Calculated properties

With revTPSS, we obtain for Li2SnTeO6 (R3) (remark: doubtful: it includes the strain energy of another functional's geometry) an energy of formation of -1.6 eV per atom.
Calculations on Ga3 In1 Te4 (P3m1, #156) with PBE+D3 (remark: doubtful: it includes the strain energy of another functional's geometry) yield an energy of formation of -0.3 eV per atom.
Calculations on In4 Pb1 Si1 (R3m, #160) with vdW-DF-cx yield an energy of formation of 0.2 eV per atom.
With GGA-PBEsol, we obtain for C3 N1 Nb4 (Pm-3m, #221) an energy of formation of -0.8 eV per atom.
With r²SCAN, we obtain for Si4 Ti1 W1 (F222, #22) an energy of formation of -0.4 eV per atom.
Calculations on Br3 Hg1 Rb1 (Pm-3m, #221) with GGA-PBEsol yield an energy of formation of -1.1 eV per atom.
With rVV10, we obtain for Mn1 P1 S4 (C2/m, #12) an energy of formation of -0.5 eV per atom.
With PET-OMAD-S (machine-learned potential), we obtain for Al1 Ta3 (Pm-3n, #223) an energy of formation of -0.1 eV per atom. Experiment gives Al1 Ta3 (phase not stated) a formation enthalpy of -37.2 kJ/mol, or -0.0964 eV/atom (298 K, Knudsen effusion mass spectrometry).
With DFT-LDA, we obtain for wurtzite GeC (P63mc) (started as wurtzite) an energy of formation of 0.4 eV per atom.
With MACE-MPA-0 (machine-learned potential), we obtain for Ta2O5 (Pmmn) an energy of formation of -3.0 eV per atom. Experimentally, Ta2O5 (phase not stated) has a formation enthalpy of -2090 kJ/mol (298 K).
Calculations on C4 Ta3 Ti1 (Cmmm, #65) with r²SCAN yield an energy of formation of -0.8 eV per atom.
Calculations on Re1 Te4 Ti1 (P-6m2, #187) with GGA-PBE (remark: doubtful: it includes the strain energy of another functional's geometry) yield an energy of formation of -0.2 eV per atom.